Computed values

When MgCd2S3 (space group P63mc) is calculated with DFT (r2SCAN), the mean electron mass is 0.19 electron masses.
We ran DFT-PBE on Rb6GaAlO6 (space group No. 8) and found that its mean electron mass is 0.37 electron masses.